Simulation summary

Cu7GaAl4 (001) surface (space group P-1), 19.0 Å film
functional: HISS
remark: doubtful: it includes the strain energy of another functional's geometry
specific surface energy: 1.13 J/m^2